Simulation summary

Task: estimate the rev-vdW-DF2 result for the Sn_Ru defect 1.3 Å beneath the Al-terminated (100) surface of RuAl (remark: metastable, as the impurity lies lower away from the site).
Answer: height h of Sn above the top atoms of the bare surface -1.40 Å, Sn off-centering distance 0.14 Å, shortest d(Sn–Al) 2.74 Å, shortest d(Sn–Ru) 2.79 Å, q_Bader(Sn) -0.46 e and maximal displacement magnitude among host atoms 0.35 Å